DFT results

According to r2SCAN+rVV10 with HSE06 band edges, dicesium trisulfide (110) (Cmc2<sub>1</sub>) contacted by pentatantalum trisilicide (110) (I4/mcm) (remark: this method failed a lab check: a barrier's change between two metals on one substrate) has a barrier height Φ<sub>Bn</sub> of 1.77 eV and a barrier height Φ<sub>Bp</sub> of 0.650 eV.
According to HSE06 with r2SCAN's spin-orbit shift, 1L-calcium iodide/1L-hafnium disulfide has a theoretical band gap of the bottom layer of 2.01 eV and a theoretical band gap of the top layer of 4.65 eV.
At the r2SCAN+rVV10 with HSE06 band edges level, the InGaO<sub>3</sub>(0001) (P6<sub>3</sub>/mmc)/potassium antimonide (0001) (P6<sub>3</sub>/mmc) heterojunction shows a valence-band offset (film minus the substrate) of -3.44 eV and a conduction-band offset (film minus the substrate) of -1.01 eV.
According to r2SCAN+rVV10, a praseodymium niobate (110) (C2/c)/CaZnF<sub>4</sub>(101) (I4<sub>1</sub>/a) junction has a W<sub>sep</sub> of 2.19 J/m^2, a shortest interatomic distance across the interface of 2.37 angstrom and a potential step due to the interface dipole of -0.480 eV.